Simulation summary

An inhibitor layer of aniline (bound by aniline + Cl* → C6H6N* + HCl) on (101)-oriented α-cristobalite SiO2 capped with 4.9 Cl atoms per nm² of surface (1.63 nm² cell, 0.6 molecules per nm²) was studied in r²SCAN+rVV10 (remark: this layer may not form), where its average N-Si distance in the surface bonds equals 1.69 Å, its mean Bader charge of the largest adsorbed fragment of a molecule equals -0.79 e and its change in the cell's dipole moment from the uninhibited surface (positive if its positive end points outward) equals 0.12 e Å. An inhibitor layer of pyrrole (bound by pyrrole → C4H4N* + H*, opening a bond of the surface) on non-crystalline Si3N4 with 4.3 surface NH2 and 4.3 surface NH per square nanometer (1.16 nm² cell, 0.9 molecules per nm²) was studied in r²SCAN+rVV10 (remark: one patch of a glass that a learned potential made; sensitive to the site; the slab has a lower form; this layer may not form), where its average N-Si distance in the surface bonds equals 1.77 Å, its mean Bader charge of the largest adsorbed fragment of a molecule equals -0.84 e and its change in the cell's dipole moment from the uninhibited surface (positive if its positive end points outward) equals -0.29 e Å.